Calculated properties

When tetragonal (P4mm) PbTiO3(001) sandwiched between short-circuited Pt(001) electrodes (17 cation planes thick, ending in PbO, fcc Pt strained to fit the film, abrupt single-domain model, with Ca in place of all the outermost cations at its top interface) is calculated with RPBE on r2SCAN+rVV10 geometries (remark: not checked against measurements), the E_up − E_down per unit area is 1.57 J/m^2.
We ran DD-PBE0 on r2SCAN+rVV10 cells on glassy GeS2 (remark: a learned potential made the glass) and found that its calculated E_g (tail states included) is 2.92 eV.
We ran r2SCAN+rVV10 on the short-circuited Ru/wz-AlN/Ru heterostructure with all layers (0001)-oriented (10 cation planes thick, hcp Ru strained to fit the film, abrupt single-domain model) (remark: not checked against measurements; sensitive to the k-mesh) and found that its electric field across the film thickness (negative when opposing the polarisation) is 0.8 MV/cm.
We ran r2SCAN + T-matrix and Boltzmann transport on boron incorporated on the zinc sublattice in IGZO (space group R3m) (ordered structure, +1 charge state, defect concentration 1×10²⁰ cm⁻³, electron-phonon scattering neglected) (remark: this method missed its lab check on dopants that give free carriers; the defect's scattering is probably a little low; the real, disordered material conducts heat much less well) and found that its lattice thermal conductivity perpendicular to the c axis at 300 K is 21.4 W m⁻¹ K⁻¹ and its κ_ph(300 K) along c is 16.6 W m⁻¹ K⁻¹.
We ran harmonic transition-state theory on optB88-vdW//rev-vdW-DF2 on the elementary step RhCl3* + AlCl2* → AlCl3* + RhCl2* on Al/Rh-terminated RhAl(110) (remark: the same calculation in rev-vdW-DF2 missed its lab check on barriers; the path may rise further; only an estimate, as no saddle converged) and found that its log10 of the forward rate constant in s⁻¹ at 200 °C, per site at unit coverages is 8.1, its log10 of the forward rate constant in s⁻¹ at 300 °C, per site at unit coverages is 8.8, its log10 of the forward rate constant in s⁻¹ at 400 °C, per site at unit coverages is 9.3 and its log10 of the reverse rate constant in s⁻¹ at 300 °C, per site at unit coverages is 2.5.
We ran r2SCAN+rVV10 with HSE06 band edges on interstitial As in 3R-MoS2 (space group R3m) (remark: a lower state may be missing; a charge may not be stable; an unsure finite-size correction) and found that its transition level ε(+3/+2) measured from the VBM is 0.24 eV and its transition level ε(+3/+2) measured down from the CBM is 1.18 eV.
When V_O in zircon-type HfSiO4 (spin-polarized, total moment 0 μB at charge state +2 and 1 μB at charge state +1) is calculated with DFT-r2SCAN (remark: one charge is never the lowest (negative U); one vibration describes it poorly; such values missed their lab check), the HR factor, q = +2, starting at the q = +1 geometry is 35, the effective mode energy in charge state +2, one-dimensional +2/+1 configuration coordinate is 67 meV, the HR factor, q = +1, starting at the q = +2 geometry is 47, the effective mode energy in charge state +1, one-dimensional +2/+1 configuration coordinate is 43 meV and the emission bandwidth at 0 K for electron capture by a center of charge +2 is 0.41 eV.
We ran r2SCAN+rVV10 on ZnMe2 adsorbed on bare cubic TaN(100), distorted (coverage 0.65 per nm², intact) (remark: the thin slab distorts; the surface is metastable, as it has a lower form) and found that its adsorbate charge state from Bader charge analysis (net charge, electron gain negative) is -0.13 e and its ΔWF on adsorption is -0.08 eV.
When an O atom (bonded to 1 In and 2 Ga; 3.41 Å from the defect) at an O vacancy (charge 0; the missing O was bonded to 2 In, 1 Ga and 1 Zn; nearest metals In at 1.4 Å, Ga at 1.6 Å, In at 2.5 Å, Zn at 2.6 Å and Ga at 3.7 Å) in amorphous In-Ga-Zn oxide (In:Ga:Zn = 1:3:2) is calculated with HSE06 on r2SCAN geometries (remark: such values missed their lab check; a learned potential made the glass), the oxygen-17 quadrupolar coupling C_Q is 5.39 MHz.
We ran DFT-r2SCAN on a single Ru impurity in hydrogenated a-SiC with 42% H (E_F − E_VBM = E_g/2) (remark: not checked against measurements; the glass is a bond-switching model) and found that its stable charge state q is 0.00 e.
When a self-supporting film (orientation (100), thickness 0.62 nm) of Ag (space group Fm-3m) (3 monolayers, 300 K, transport along [001]) is calculated with RPBE on rescaled r2SCAN geometries (remark: not checked against measurements), the ballistic conductance per unit width for a Fermi level shift of -0.2 eV is 6.23 G₀/nm, the ballistic conductance per unit width for a Fermi level shift of -0.1 eV is 6.71 G₀/nm, the ballistic conductance per unit width for a Fermi level shift of +0.1 eV is 7.24 G₀/nm and the ballistic conductance per unit width for a Fermi level shift of +0.2 eV is 7.50 G₀/nm.
We ran RPBE ΔSCF on r2SCAN+rVV10 geometries on an O atom (bonded to C, and to Ru of the surface; one of 3 alike) of intact adsorbed dicobalt hexacarbonyl tert-butylacetylene on bare (110) face of RuAl (at a coverage of 1.00/nm²) (remark: its lab check passed, but had no case like this; at best metastable, as a reacted form is lower) and found that its binding energy of the O 1s photoemission line (zero at the Fermi level, calibrated using one measured line) is 530.88 eV.